{"formula": "BaCu2In", "sg": "R-3m", "xc": "HSE06", "remark": "without LO-TO splitting", "top optical phonon [cm-1]": 182}
{"formula": "Ti2Nb2VN5", "sg": "P3m1", "xc": "PET-OMAD-S (machine-learned potential)", "remark": "without LO-TO splitting", "top optical phonon [cm-1]": 642}
{"formula": "CaZr2SeO8", "sg": "Cmmm", "xc": "r2SCAN", "remark": "without LO-TO splitting", "top optical phonon [cm-1]": 789}
{"formula": "Mg2AuSn", "sg": "P4/mmm", "xc": "HSE06", "remark": "without LO-TO splitting", "top optical phonon [cm-1]": 248}
{"formula": "InGeCrF6", "sg": "P3", "case": "uniaxially strained by +1.5% along [11-20], zero transverse strain", "xc": "r2SCAN+rVV10", "remark": "without LO-TO splitting", "top optical phonon [cm-1]": 572}
{"formula": "CsKO2Cl", "sg": "Cm", "xc": "SevenNet-0 (machine-learned potential)", "remark": "without LO-TO splitting", "top optical phonon [cm-1]": 1125}
{"formula": "Ga2Al2As3Sb", "sg": "R3m", "xc": "PBEsol", "remark": "without LO-TO splitting", "top optical phonon [cm-1]": 355}
{"formula": "B3P2Bi", "sg": "P3m1", "xc": "PBEsol", "remark": "without LO-TO splitting", "top optical phonon [cm-1]": 788}
{"formula": "V5Si", "sg": "Cmmm", "xc": "HSE06", "remark": "without LO-TO splitting", "top optical phonon [cm-1]": 409}
{"formula": "dolomite-type SrMgC2O6", "case": "+2% (0001) biaxial strain, out-of-plane dimension fixed", "xc": "r2SCAN+D3(BJ)", "remark": "without LO-TO splitting", "top optical phonon [cm-1]": 1434}
{"formula": "MoCd4", "sg": "Im-3m", "xc": "PBEsol", "remark": "without LO-TO splitting", "top optical phonon [cm-1]": 229}
{"formula": "MgSeO4", "sg": "I-4", "xc": "MACE-MPA-0 (machine-learned potential)", "remark": "without LO-TO splitting", "top optical phonon [cm-1]": 851}
{"formula": "NbN2F4", "sg": "P-1", "xc": "HSE06+D3(BJ)", "remark": "without LO-TO splitting", "top optical phonon [cm-1]": 2476}
{"formula": "MnTlAl2", "sg": "I4/mmm", "xc": "PBEsol", "remark": "not the ground state; without LO-TO splitting", "top optical phonon [cm-1]": 288}
{"formula": "Be2ZnSe3", "sg": "Cc", "case": "(001) biaxial strain, ε = +2.4%", "xc": "r2SCAN", "remark": "without LO-TO splitting", "top optical phonon [cm-1]": 513}
{"formula": "NaCdP", "sg": "F-43m", "xc": "PBEsol", "remark": "doubtful; without LO-TO splitting", "top optical phonon [cm-1]": 257}